Simulation summary

We ran DFT (r2SCAN) on a (100)-oriented surface of ScCoBN (P4/nmm) (thickness t = 6.6 Å) and found that its surface energy γ is 2.6 J m⁻². We ran DFT (r2SCAN) on the (10-10) surface of MgIn2P2 (P63/mmc) (10.2 Å film) and found that its surface energy γ is 1.2 J m⁻². We ran r2SCAN+SOC on the (11-20) surface of CaCu2As2 (P-3m1) (6.0 Å film) (remark: doubtful: it includes the strain energy of another functional's geometry) and found that its surface energy γ is 0.8 J m⁻². We ran DFT-PBEsol on a (110)-oriented surface of ZrNbO4 (I41md) (thickness t = 9.6 Å) and found that its surface energy γ is 1.0 J m⁻². When a (10-10)-oriented surface of MgVN2 (R-3m) (thickness t = 6.7 Å) is calculated with SevenNet-0 (machine-learned potential), the surface energy γ is 1.7 J m⁻². When a (11-20)-oriented surface of CdBiSb (P3m1) (thickness t = 8.5 Å) is calculated with DFT (r2SCAN) (remark: doubtful: it includes the strain energy of another functional's geometry), the surface energy γ is 0.3 J m⁻². When a (101)-oriented surface of HfTi2Al4 (I4/mmm) (thickness t = 4.1 Å) is calculated with hybrid DFT (HSE06) (remark: doubtful: it includes the strain energy of another functional's geometry), the surface energy γ is 1.9 J m⁻². We ran PET-OMat-S (machine-learned potential) on a (110)-oriented surface of ordered GaP0.5As0.5 (Pca21) (thickness t = 9.6 Å) and found that its surface energy γ is 0.6 J m⁻².